Simulation summary

1. cubic dititanium carbide, structure optimized with r2SCAN: DFT-r2SCAN product ρλ of resistivity and mean free path (constant mean free path) 24.0 ×10⁻¹⁶ Ω m²
2. amorphous oxide with a metal composition of In:Ga:Zn = 1:1:2, In atom (bonded to 6 O at 2.07 to 2.22 Å), melt-quench model no. 6, without defects: DFT-r2SCAN (remark: such values missed their lab check, which had only other elements; a learned potential made the glass) quadrupole coupling C_Q of ¹¹⁵In 69 MHz, field-gradient asymmetry η 0.41
3. wurtzite GaN with Be on 4.17% of the cation sites and Sn on 4.17% of the cation sites, stress-free, one quasi-random Ga44Be2Sn2N48 cell, single domain: DFT-r2SCAN (remark: not checked against measurements) elastic constant C11 355 GPa, elastic constant C12 129 GPa, elastic constant C13 94 GPa, elastic constant C33 390 GPa, elastic constant C44 96 GPa
4. V_O filled by one H in amorphous Ga-Zn-O, Ga:Zn = 5:1, averaged across sites: HSE06 (relaxed in HSE06) (remark: a learned potential made the glass; not checked against measurements) lowest single-hop barrier (charge +1, from H on metal to a hydroxyl) 1.25 eV, lowest single-hop barrier (charge +1, H moves among the metals) 1.54 eV
5. beta-silicon nitride (P63/m, #176), phosphorus-hydrogen pair (P(Si)–H(i)), charge +1, spin 1/2, about C1 symmetry, nucleus: Si with 4 N at 1.73 to 1.74 Å, 2.66 Å from the atom with the most spin: DD-PBE0 on HSE06 geometries (remark: this charge is never the stable one; the isotropic part lacks core polarization) isotropic ²⁹Si hyperfine coupling a -2.76 MHz, axial ²⁹Si hyperfine coupling b (A∥ = a + 2b) -0.50 MHz
6. SiHCl2 adsorbed on the Co/Si-terminated CoSi(100) surface: optB88-vdW//rev-vdW-DF2 (remark: the same calculation in rev-vdW-DF2 missed its lab check) formation energy (against HCl(g), SiH4(g) and H2(g)) -2.99 eV
7. OH-covered Cu2O(100) (5.6 bridging OH per nm²), a model for native Cu oxide, reaction [C4H9O3P]H* + Hf(NMe2)4 → [C4H9O3P]Hf(NMe2)3* + HNMe2 (Hf(NMe2)4 = tetrakis(dimethylamido)hafnium) at a full inhibitor layer of butylphosphonic acid (bound by BuPO3H2 + OH* → PC4H10O3* + H2O; 5.6 per nm²), less one molecule per cell,, in-plane cell area 1.43 nm², pressure of the gas 10 Pa: transition-state theory on optB88-vdW//r2SCAN+rVV10 (remark: not checked against measurements; a higher saddle may lie on the way; a surface atom is drawn up, over an unknown barrier; from a constrained structure, not a true saddle; includes a rearrangement of the surface; its electronic state is in doubt; other bonds change too; the reference layer relaxed to a lower form; the top may be a constrained point on the way into the layer; with estimated vibrations) log10 of the net rate per site in s⁻¹, ignoring competing reactions (150 °C) -22.9, log10 of the net rate per site in s⁻¹, ignoring competing reactions (250 °C) -19.6, log10 of the net rate per site in s⁻¹, ignoring competing reactions (350 °C) -17.3
8. the reaction Ru(CO)3* → Ru(CO)2* + CO* on Ru/Si-terminated CsCl-type RuSi(110): harmonic transition-state theory on RPBE//rev-vdW-DF2 log10 of the forward rate constant in s⁻¹ (200 °C) 7.6, log10 of the forward rate constant in s⁻¹ (300 °C) 8.5, log10 of the forward rate constant in s⁻¹ (400 °C) 9.2, log10 of the backward rate constant in s⁻¹ (300 °C, per site at unit coverages) 6.1
9. gas-phase reaction W(C6H6)2 → W(C6H6) + C6H6: a collision-limit estimate on ωB97M-V//PBE0-D3(BJ) (remark: not checked against measurements; a ground state's spin is unsure) log10 of an upper bound on the high-pressure rate constant in s⁻¹ (200 °C) -22.9, log10 of an upper bound on the high-pressure rate constant in s⁻¹ (300 °C) -15.5, log10 of an upper bound on the high-pressure rate constant in s⁻¹ (400 °C) -10.2
10. alpha-quartz silica, substitutional technetium on the silicon site (Tc(Si)), charge +2, spin 1/2, about C2 symmetry, nucleus: Tc with 4 O at 1.74 to 1.75 Å, part of the defect and with the most spin: DD-PBE0 on HSE06 geometries (remark: transition-metal guests' couplings missed their lab check; the orbital term is left out, and may be large) axial ⁹⁹Tc hyperfine coupling b (A∥ = a + 2b) 113 MHz
11. gas-phase dissociative electron attachment e⁻ + Hf(NMe2)3(NEtMe) → Hf(NMe2)2(NEtMe)⁻ + NMe2: r2SCAN-D4//ωB97X-D3(BJ) (remark: not checked against measurements) thermochemical threshold energy at 0 K 3.79 eV
12. (2×2)-O/Ru(0001) (0.25 ML, hcp hollow), surface O atom (bonded to C of the adsorbate; 1.9 Å above the adsorbate-free surface's top heavy atom) beside reacted CF (split into CO (with O from the slab, on Ru) and F (on Ru)), coverage 0.99 × 10¹⁴ cm⁻²: r2SCAN+rVV10 (remark: other products may be lower) bond length O-C (to the adsorbate) 1.15 Å
13. vacuum-separated HfO2 (001) slab containing 6 cation planes and constructed from the non-centrosymmetric orthorhombic structure (space group Pca2_1), polar axis c, with 1 × (3 O replaced by 2 N) on each face per 26 Å² cell, faces named by its polarization as cut: r2SCAN+rVV10 (remark: not checked against measurements; the film left that phase as it relaxed, and what it became depends on the search) mean bond length of N bound to 4 cations (at the polarization's positive face) 2.19 Å, mean Bader charge of N bound to 4 cations (at the polarization's positive face) -1.73 e, mean bond length of O bound to 2 cations (at the polarization's positive face) 2.02 Å, mean Bader charge of O bound to 2 cations (at the polarization's positive face) -1.29 e
14. fluorinated (10-10) facet of wurtzite-phase ZnO carrying 11.9 F per square nanometre, top Zn atom (originally bonded to 4 F and 1 O) carrying 2 PMe3, 1.34 nm² surface cell: r2SCAN+rVV10 (remark: a state may be metastable; the surface is metastable, as it has a lower form) Bader charge of the Zn atom 1.04 e, total Bader charge of the ligands 0.63 e, outward displacement of the Zn atom 1.55 Å, length of the Zn atom's shortest bond to the surface 1.94 Å, number of the Zn atom's remaining bonds to the surface 2
15. nickel monoaluminide (NiAl) (Pm-3m, #221), randomly distributed N interstitials, 2.8 defects per 100 lattice sites: DFT-PBEsol density 6.00 g/cm³, volume change from the perfect crystal with as many sites (uncertain by 0.5 points or more) 2.4 %
16. XeF2 adsorbed on bare C54-TiSi2(001), coverage 0.64 per nm², reacted: split into Xe (on Ti) and 2 × F (on Ti), 2 Xe-F bonds opened: r2SCAN+rVV10 (remark: the thin slab distorts; the surface is metastable, as it has a lower form) net Bader charge on the adsorbate's original atoms -1.33 e, work function change on adsorption 0.55 eV
17. gaseous RuCp2: ωB97M-V//PBE0-D3(BJ) ground-state spin multiplicity 1
18. F-terminated amorphous Al2O3 (7.2 F nm⁻²), reaction MoOCl4 → MoOCl3* + Cl*, 1.11 nm² supercell: HSE06-D3(BJ)//r2SCAN+rVV10 (remark: not checked against measurements; one patch of a glass that a learned potential made; the slab has a lower form) reaction energy (from the separated reactants to the adsorbed products) -1.32 eV
19. gaseous TiCl3(OH)⁺, doublet, cation of: trichloro(hydroxo)titanium: ωB97X-D3(BJ) zero-point energy 0.463 eV, lowest harmonic wavenumber 82 cm-1, highest harmonic wavenumber 3829 cm-1
20. H adatom layer on CoAl(110) terminated by both Al and Co atoms, surface cell area 0.91 nm²: r2SCAN+rVV10//rev-vdW-DF2 (remark: not checked against measurements; the slab's lower magnetic state isn't used) mean formation energy per adsorbate (17.6 per nm², against H2(g)) -0.63 eV, mean formation energy per adsorbate (19.7 per nm², against H2(g)) -0.54 eV, mean formation energy per adsorbate (21.9 per nm², against H2(g)) -0.43 eV, mean formation energy per adsorbate (23.0 per nm², against H2(g)) -0.37 eV
21. Ti2AlN (P63/mmc, #194), substitutional silicon on the aluminum site (Si(Al)): PBEsol on r2SCAN geometries (remark: not checked against measurements) solution energy (against bulk Si and bulk Al) -0.32 eV
22. the reaction Sc(N(CH3)2)3(g) + 3/2 [AlCl3]2(g) + 3 H2(g) → Al3Sc(s) + 3 HCN(g) + 3 CH4(g) + 9 HCl(g): ωB97M-V with measured sublimation enthalpies and rev-vdW-DF2's formation energy of the solid (remark: this method missed its lab check) reaction enthalpy at 298 K 13.08 eV
23. bare rutile SnO2(110), reaction SiMe3(NMe2) → SiMe3* + NMe2* (dissociative adsorption), 1.29 nm² cell: rev-vdW-DF2//r2SCAN+rVV10 (remark: not checked against measurements; sensitive to the slab's thickness) adsorption energy before reaction (negative if bound) -1.44 eV
24. HZO (HfZrO4) (Pc, #7), substitutional magnesium on the hafnium site (Mg(Hf)), net magnetization 1 μB (q = +1), 0 μB (q = 0), metastable geometry for q = 0: DFT-r2SCAN (remark: the same atoms are lower as another defect; from an extrapolated curve; such barriers missed their lab check, and real ones can be far lower) Marcus capture barrier (electron capture at charge +1) 2.47 eV
25. perovskite-type SrTiO3/LaScO3 superlattice with (110) interfaces, 1 and 1 cation planes in turn, stress-free, space group P21, pseudocubic axes a ≤ b, single domain at 0 K and fixed strain: DFT-PBEsol (remark: the same calculation in r2SCAN+rVV10 missed its lab check; the cell is polar, so this may be a frozen ferroelectric's response; omits the quantum motion that keeps real SrTiO3 non-polar) lowest principal static permittivity 33.5, middle principal static permittivity 43.4, highest principal static permittivity 56.2
26. gas-phase reaction BH2Ph → BH2 + Ph: a collision-limit estimate on CCSD(T)//PBE0-D3(BJ) (remark: not checked against measurements) log10 of an upper bound on the high-pressure rate constant in s⁻¹ (200 °C) -36.2, log10 of an upper bound on the high-pressure rate constant in s⁻¹ (300 °C) -26.6, log10 of an upper bound on the high-pressure rate constant in s⁻¹ (400 °C) -19.9
27. gas-phase reaction Ta(SiMe3)Cl4 → TaCl4 + SiMe3: ωB97M(2)//PBE0-D3(BJ) (remark: not checked against measurements) bond dissociation enthalpy at 298 K 208.5 kJ/mol
28. gas-phase reaction WF3Cl3 → WF3Cl2 + Cl: a collision-limit estimate on ωB97M-V//PBE0-D3(BJ) (remark: not checked against measurements) log10 of an upper bound on the high-pressure rate constant in s⁻¹ (200 °C) -8.7, log10 of an upper bound on the high-pressure rate constant in s⁻¹ (300 °C) -4.2, log10 of an upper bound on the high-pressure rate constant in s⁻¹ (400 °C) -0.9
29. amorphous indium zinc oxide with an atomic In:Zn ratio of 1:3, O atom (bonded to 2 In and 2 Zn at 1.94 to 2.15 Å), melt-quench model no. 4, without defects: r2SCAN with semicore states (remark: such values missed their lab check; a learned potential made the glass; the sign means little, as η is near 1) quadrupole coupling C_Q of ¹⁷O -2.01 MHz
30. the gas-phase ion-pair formation e⁻ + TeCl(SMe) → TeCl⁻ + SMe⁺ + e⁻: ωB97M-V//ωB97X-D3(BJ) (remark: not checked against measurements) thermochemical threshold energy at 0 K 9.05 eV
31. TiHBr3* -> TiBr3* + H* on γ-TiAl(110) with Al termination: r2SCAN+rVV10//rev-vdW-DF2 (remark: the same calculation in rev-vdW-DF2 missed its lab check; the energy of spin polarization is rev-vdW-DF2's; the slab's lower magnetic state isn't used) activation barrier from the adsorbed reactant 0.51 eV
32. gas-phase negative ion formation via e⁻ + TaHCl2 → TaHCl⁻ + Cl: r2SCAN-D4//ωB97X-D3(BJ) (remark: not checked against measurements; a ground state's spin is unsure) thermochemical threshold energy at 0 K 4.24 eV